DFT results

compound	space group	case	functional	remark	result
C	Fd-3m	cleavage through a sheet of interstitial H in the (111) plane, 36.48 H per nm² or 2 per primitive cell of the plane, neutral cell, cut between atomic planes 1.54 Å apart	DFT (r2SCAN)	not checked against measurements; the guests by themselves already part the crystal	change in relaxed cleavage energy per hydrogen atom (energy of segregation from the crystal to the cleaved surface, negative means embrittlement) -1.69 eV; relative change in relaxed work of separation with respect to the pure crystal -99.7 %; relaxed cleavage energy (sum over both faces) 0.031 J/m²
wurtzite aluminum nitride	-	Hf–Zr complex (Hf_Al–Zr_Al), charge +1, spin 1/2, about C1 symmetry, nucleus: Al with 4 N at 1.86 to 1.90 Å, 5.4 Å from the atom with the most spin	r2SCAN on HSE06 geometries	the isotropic part lacks core polarization	isotropic ²⁷Al HFCC 16.3 MHz; ²⁷Al anisotropic hyperfine constant b (A∥ = a + 2b) 0.86 MHz